Computed values

When the (110) surface of chalcopyrite AgGaS₂ (12.0 Å thin film) is calculated with GGA-PBEsol, the EA is 4.5 eV. We ran PBEsol+D3(BJ) on a slab cut parallel to the (001) plane of O₂Si (film thickness ~9 Å) and found that its EA is 4.1 eV.